Simulation summary

At the BLYP level, ordered Mg$_{0.2}$Cd$_{0.4}$Zn$_{0.4}$Se in R3m, No. 160 shows a computed band gap of 0.97 eV. According to hybrid DFT (HSE06), the Ag$_{8}$Al(001) surface in I4/mmm, No. 139 (4.1 Å thick) has a computed band gap of 0.00 eV. At the hybrid DFT (HSE06) level, Co$_{2}$CuNiP$_{2}$ in P$\bar{4}$m2, No. 115 shows a computed band gap of 0.00 eV. According to SG4, TaPt$_{8}$ in I4/mmm, No. 139 (remark: doubtful: it includes the strain energy of another functional's geometry) has an E$_{form}$ of -0.42 eV per atom. According to DFT (r2SCAN), Ag$_{3}$TeS$_{3}$ in P2$_{1}$/m, No. 11 has an atomic volume of 23.3 Å³ per atom. According to hybrid DFT (HSE06), the (110) surface of CaAg2In in Fm-3m (9.8 Å film) (remark: doubtful) has a WF of 3.20 eV. At the DFT (r2SCAN) level, the (100) surface of NaMg2InSe4 in I-42m (6.2 Å film) shows an IP of 5.62 eV. According to DFT (LDA), a sheet of Po2Bi2S in R-3m (1 layer) has an E$_{form}$ of -0.20 eV per atom.